DFT results

Task: estimate the BEEF-vdW result for Ag8Cd (I4/mmm, No. 139).
Answer: enthalpy of formation -0.02 eV atom⁻¹

Q: What does DFT (LDA) give for hexagonal NiO3Sr (remark: doubtful: it includes the strain energy of another functional's geometry)?
A: The enthalpy of formation is -2.04 eV atom⁻¹.

Q: What does MS0 give for AsGa2In2P3 (R3m, No. 160)?
A: The enthalpy of formation is -0.30 eV atom⁻¹.

Q: What does rVV10 give for H6Pb2Zn (P21/c, No. 14)?
A: The enthalpy of formation is 0.33 eV atom⁻¹.

Q: What does hybrid DFT (HSE06) give for CuMgZr (P4/nmm, No. 129)?
A: The enthalpy of formation is -0.12 eV atom⁻¹.

Task: estimate the DFT-PBEsol result for CeGaO3 (Pm-3m).
Answer: enthalpy of formation -2.58 eV atom⁻¹

Q: What does DFT-PBEsol give for MgNi2Pd2Pt4 (Imm2, No. 44)?
A: The enthalpy of formation is -0.20 eV atom⁻¹.

Task: estimate the DFT (LDA) result for Ge3Mg4Sr (P4/mmm, No. 123) (remark: doubtful: it includes the strain energy of another functional's geometry).
Answer: enthalpy of formation -0.42 eV atom⁻¹

Task: estimate the DFT (r2SCAN) result for BaZnGa2Ge (C2).
Answer: enthalpy of formation -0.42 eV atom⁻¹

Task: estimate the hybrid DFT (HSE06) result for CoRu7Ta2 (P3m1, No. 156) (remark: doubtful).
Answer: enthalpy of formation 0.06 eV atom⁻¹

Task: estimate the r2SCAN-L result for Co8Fe4AlSi3 (Pm-3m).
Answer: enthalpy of formation -0.37 eV atom⁻¹

Q: What does DFT-PBEsol give for La4In5Se13 (Pbam)?
A: The enthalpy of formation is -1.19 eV atom⁻¹.

Q: What does PET-MAD-S 1.6+D3(BJ) (machine-learned potential) give for FIrSe (P3m1, No. 156)?
A: The enthalpy of formation is -0.79 eV atom⁻¹.

Task: estimate the DFT-PBEsol result for Pb3Se4Zn (P-43m, No. 215).
Answer: enthalpy of formation -0.31 eV atom⁻¹

Task: estimate the BEEF-vdW result for AlRu5Ta4 (P4/mmm, No. 123).
Answer: enthalpy of formation -0.45 eV atom⁻¹

Task: estimate the MACE-MPA-0 (machine-learned potential) result for Co2FeNi6 (C2/m, No. 12).
Answer: enthalpy of formation -0.02 eV atom⁻¹

Task: estimate the DFT-PBEsol result for In2MgPd5 (I4/mmm, No. 139).
Answer: enthalpy of formation -0.53 eV atom⁻¹

Q: What does hybrid DFT (HSE06) give for CrMoTa2 (P4/mmm, No. 123) (remark: doubtful: it includes the strain energy of another functional's geometry)?
A: The enthalpy of formation is 0.17 eV atom⁻¹.

Task: estimate the rSCAN result for pyrite-type P2Si (Pa-3, No. 205).
Answer: enthalpy of formation -0.14 eV atom⁻¹

Q: What does PET-OMat-S (machine-learned potential) give for As2GaIn4P3 (Imm2, No. 44)?
A: The enthalpy of formation is -0.25 eV atom⁻¹.

Task: estimate the PET-OMAD-S+D3(BJ) (machine-learned potential) result for AuCuIn2Se2Te2 (C2).
Answer: enthalpy of formation -0.15 eV atom⁻¹

Q: What does BEEF-vdW give for Ni2Sb2Sm (I4/mmm, No. 139) (remark: not the ground state)?
A: The enthalpy of formation is -0.54 eV atom⁻¹.

Task: estimate the r2SCAN+rVV10 result for Al5Ni2RhRu2 (R-3m, No. 166) (remark: doubtful: it includes the strain energy of another functional's geometry).
Answer: enthalpy of formation -0.82 eV atom⁻¹

Task: estimate the AM05 result for Cr7Pb (I4/mmm, No. 139) (remark: doubtful: it includes the strain energy of another functional's geometry).
Answer: enthalpy of formation 0.35 eV atom⁻¹